Task: estimate the r²SCAN+rVV10//rev-vdW-DF2 result for the dissociation step *BHOH → *BH + *OH on the (111) facet of Mo (remark: not checked against measurements).
Answer: reaction energy relative to isolated adsorbed species, without coadsorbate interactions -0.16 eV